{"formula": "gamma-GaSe", "sg": "R3m", "xc": "r2SCAN and r2SCAN+rVV10", "largest component of the Pockels tensor [pm/V]": 2.14, "largest EO figure of merit n³r [pm/V]": 43.2, "maximum electro-optic figure of merit n³r/ε (ε along the field) [pm/V]": 4.20}
{"formula": "tellurium dioxide", "sg": "No. 43", "xc": "r2SCAN", "largest component of the Pockels tensor [pm/V]": 7.13, "largest EO figure of merit n³r [pm/V]": 60.6, "maximum electro-optic figure of merit n³r/ε (ε along the field) [pm/V]": 6.66}
{"formula": "sulvanite-type copper niobium sulfide", "xc": "r2SCAN", "largest component of the Pockels tensor [pm/V]": 0.84, "largest EO figure of merit n³r [pm/V]": 12.8, "maximum electro-optic figure of merit n³r/ε (ε along the field) [pm/V]": 1.99, "index of refraction": 2.475}
{"formula": "In2 S3 Se1 Zn1", "sg": "No. 1", "xc": "r2SCAN and r2SCAN+rVV10", "largest component of the Pockels tensor [pm/V]": 4.49, "largest EO figure of merit n³r [pm/V]": 64.8, "maximum electro-optic figure of merit n³r/ε (ε along the field) [pm/V]": 6.80}